Calculations on Al2B3N4P [Imm2, orthorhombic] (sheared by +2.25% between the [001] and [100] axes) with PBE+D3 yield an effective mass of electrons of 0.52 m_e.

Calculations on thallium hexafluoroarsenate [R-3, rhombohedral] with DFT (PBEsol) yield an effective mass of electrons of 1.01 m_e.

Calculations on cubic barium zirconate (+2.4% [111] uniaxial strain, lateral dimensions fixed) with DFT (LDA) yield an effective mass of electrons of 0.48 m_e.

With PBE+D3(BJ), we obtain for antimony sulfoiodide [Pnma, orthorhombic] (under uniaxial strain of +1.5% in the [001] direction) an effective mass of electrons of 0.33 m_e.

With r2SCAN+D3(BJ), we obtain for Mo4Se5S3 [Cm] (-0.5% uniaxial strain along [010]) (remark: doubtful) an effective mass of electrons of 0.64 m_e.

Calculations on Mo2S3Te [P3m1] (-3% biaxial strain in the (0001) plane) with PBE+D3(BJ) yield an effective mass of electrons of 0.51 m_e.

Calculations on Bi5Sb3S12 [Pm, monoclinic] with DFT (PBE) yield an effective mass of electrons of 0.39 m_e.

With PBE+D3(BJ), we obtain for ordered Rb0.5Li0.5O4Br [R3m, rhombohedral] an effective mass of electrons of 1.03 m_e.

Calculations on ordered LiTa0.5Nb0.5O3 [P4/m, tetragonal] (external pressure of 5 GPa) with DFT (PBEsol) yield an effective mass of electrons of 0.45 m_e.

With DFT (LDA), we obtain for Sb3AsSe3 [R3m] (-2.4% uniaxial strain along [1-100]) (remark: doubtful) an effective mass of electrons of 1.48 m_e.

Calculations on Pb2KPCl2 [P-6m2, hexagonal] with PW91 yield an effective mass of electrons of 0.57 m_e.

With PBEsol+D3, we obtain for ordered CuIn0.5Al0.5Se2 [P-3m1, trigonal] an effective mass of electrons of 0.30 m_e.

With rev-vdW-DF2, we obtain for WMoTe4 [C2/m] (+1.5% uniaxial strain along [010], other dimensions held) (remark: doubtful) an effective mass of electrons of 0.50 m_e.

With DFT (PBE), we obtain for HfPbO2S [P4/mmm, tetragonal] (external pressure of 6 GPa) an effective mass of electrons of 0.17 m_e.

With DFT (PBE), we obtain for CdSnCs2I6 [P4/m, tetragonal] (biaxial ε∥ = +0.75%, (100) plane) (remark: doubtful) an effective mass of electrons of 0.36 m_e.

Calculations on TaNaSO2 [P4/mmm, tetragonal] (biaxial ε∥ = +2%, (110) plane) with DFT (r2SCAN) yield an effective mass of electrons of 0.33 m_e.